First-principles data

GGA-PBEsol predicts that a substitutional Cl impurity at the O site (site 1 of 2) in monoclinic ScCu3In2O6 in No. 12 (substitution level 1/18) has a substitution energy of 2.90 eV. PET-OMAD-S (machine-learned potential) predicts that a substitutional Bi impurity at the Ge site in 2H-Si0.5Ge0.5 (substitution level 1/18) has a substitution energy of 1.35 eV. MACE-MPA-0 (machine-learned potential) gives Zn substituting for Cu in wurtzite CuI in P63mc (1 in 18) a substitution energy of -0.25 eV. PBE+D3 predicts that a substitutional P impurity at the S site (4-fold site) in monoclinic PbSbS2Br in No. 12 (substitution level 1/12) (remark: doubtful: it includes the strain energy of another functional's geometry) has a substitution energy of 1.72 eV. r2SCAN+rVV10 predicts that Ge substituting for C (next to 6 Ta) in TiTa3Al2C2 in P3m1 (1 in 8) (remark: doubtful: it includes the strain energy of another functional's geometry) has a substitution energy of 5.49 eV. GGA-PBE gives As substituting for Ge (site 2 of 3) in SnGe in P3m1 (1 in 12) (remark: doubtful: it includes the strain energy of another functional's geometry) a substitution energy of 0.12 eV. GGA-PBEsol gives a substitutional Ca impurity at the Ba site in orthorhombic KBa2AsBr2 in No. 38 (substitution level 1/8) (remark: doubtful: it includes the strain energy of another functional's geometry) a substitution energy of 0.32 eV. PET-OMat-S (machine-learned potential) predicts that Ga substituting for Pb (next to 4 Se and 2 Te) in Pb5SeTe4 in Fmmm (1 in 15) (remark: doubtful) has a substitution energy of 0.76 eV. MACE-MPA-0 (machine-learned potential) predicts that a substitutional Ga impurity at the Zn site in rhombohedral ordered Mg0.5Zn0.5O in No. 166 (in-plane biaxial strain of +1%, (0001) orientation (pseudocubic {111}), 1-in-7 substitution) has a substitution energy of 0.49 eV. GGA-PBE gives a substitutional In impurity at the Al site in tetragonal RuAl in No. 123 (-2.4% (001) epitaxial strain, dopant fraction 1/16) (remark: doubtful: it includes the strain energy of another functional's geometry) a substitution energy of 2.53 eV. GGA-PBE predicts that a substitutional Ga impurity at the Ti site in trigonal TiSnSe4 in No. 156 (substitution level 1/4) (remark: doubtful: it includes the strain energy of another functional's geometry) has a substitution energy of 2.63 eV. r²SCAN gives a substitutional C impurity at the B site in rhombohedral ScRh3B in No. 166 (substitution level 1/7) (remark: doubtful: it includes the strain energy of another functional's geometry) a substitution energy of 0.96 eV. SevenNet-0 (machine-learned potential) predicts that a substitutional Mn impurity at the Mo site in C15 ZrMo2 in No. 227 (substitution level 1/16) has a substitution energy of 0.05 eV. PBE+D3(BJ) gives a substitutional Br impurity at the Se site (site 1 of 3) in trigonal ordered GaTe0.25Se0.75 in No. 156 (+2.4% (0001) epitaxial strain, dopant fraction 1/12) (remark: doubtful) a substitution energy of 0.58 eV. GGA-PBE predicts that a substitutional Cd impurity at the In site in monoclinic ScInSi2O7 in No. 5 (substitution level 1/4) (remark: doubtful: it includes the strain energy of another functional's geometry) has a substitution energy of 2.63 eV. PET-OMat-S (machine-learned potential) predicts that a substitutional Si impurity at the Sn site in tetragonal Ag2PbSnSe4 in No. 82 (substitution level 1/4) has a substitution energy of -0.09 eV. DFT-LDA gives a substitutional F impurity at the O site (next to 1 Ir and 2 Nb) in orthorhombic Ir2NbVO8 in No. 47 (substitution level 1/16) (remark: doubtful: it includes the strain energy of another functional's geometry) a substitution energy of 0.46 eV. SevenNet-0 (machine-learned potential) predicts that a substitutional Ge impurity at the Al site (4-fold site) in rhombohedral RuCuAl4 in No. 166 (substitution level 1/16) has a substitution energy of 0.28 eV. PET-OMat-S+D3(BJ) (machine-learned potential) predicts that Ag substituting for Zn (site 4 of 4) in Mg3Zn5O8 in Cm (1 in 10) has a substitution energy of 3.81 eV. MACE-MPA-0+D3(BJ) (machine-learned potential) predicts that a substitutional C impurity at the N site (site 2 of 4) in trigonal Ga5AlN4As2 in No. 156 (substitution level 1/12) has a substitution energy of 1.63 eV. r²SCAN gives Zn substituting for Al (next to 8 Al and 4 Nb) in TiNbAl6 in P4/mmm (1 in 24) a substitution energy of 0.55 eV. r²SCAN gives a substitutional vanadium impurity at the Nb site in trigonal NbWSe3Te in No. 156 (substitution level 1/4) (remark: doubtful: it includes the strain energy of another functional's geometry) a substitution energy of 0.05 eV. rVV10 predicts that a substitutional Se impurity at the S site (site 1 of 4) in hexagonal ordered W0.25Mo0.75S2 in No. 187 (substitution level 1/24) has a substitution energy of 0.67 eV. vdW-DF-cx gives a substitutional F impurity at the O site in rutile GeO2 in No. 136 (substitution level 1/16) (remark: doubtful: it includes the strain energy of another functional's geometry) a substitution energy of 0.44 eV. optB86b-vdW gives Sb substituting for As in SrInAl2As in P3m1 (1 in 6) (remark: doubtful: it includes the strain energy of another functional's geometry) a substitution energy of 0.43 eV. GGA-PBE predicts that a substitutional Se impurity at the P site (site 3 of 3) in monoclinic ordered GaP0.5As0.5 in No. 5 (substitution level 1/9) (remark: doubtful) has a substitution energy of 0.36 eV. GGA-PBEsol gives Ge substituting for Al in GaAlO3 in R3c (1 in 8) a substitution energy of 5.92 eV. MACE-MPA-0 (machine-learned potential) gives a substitutional Cd impurity at the Ga site (site 2 of 3) in monoclinic ordered Ga0.6Al0.4Sb in No. 8 (substitution level 1/9) a substitution energy of 0.38 eV. MACE-MPA-0 (machine-learned potential) gives a substitutional Cl impurity at the S site (site 2 of 8) in triclinic Ta2WMoS8 in No. 1 (substitution level 1/16) (remark: doubtful: it includes the strain energy of another functional's geometry) a substitution energy of -0.10 eV. DFT-LDA predicts that a substitutional Ga impurity at the Ge site (site 1 of 5) in monoclinic ordered Ge2.5Si0.5N4 in No. 6 (substitution level 1/10) (remark: doubtful: it includes the strain energy of another functional's geometry) has a substitution energy of 0.58 eV. rev-vdW-DF2 gives Ge substituting for Sb in rhombohedral Sb in R-3m (1 in 32) (remark: doubtful: it includes the strain energy of another functional's geometry) a substitution energy of 0.22 eV. PET-OMat-S (machine-learned potential) gives a substitutional I impurity at the Se site (next to 3 Sn) in orthorhombic ordered Sn0.5Ge0.5Se in No. 31 (substitution level 1/16) (remark: doubtful: it includes the strain energy of another functional's geometry) a substitution energy of 0.41 eV.